compound; symmetry; case; method; remark; surface energy σ [J m⁻²]
cubic perovskite AgMgF3(110) surface; -; -; r2SCAN meta-GGA; perhaps lowered by a distortion; 0.69
tetragonal BaPtGe3 (barium platinum germanide); I4mm; (103) facet; r2SCAN+rVV10; -; 1.01
tetragonal CsIr2AsP(001) surface; I4mm; -; DFT (PBE); -; 0.24
RbLu4In5; P4/mmm; (001) surface, another cut; DFT (PBE); -; 0.39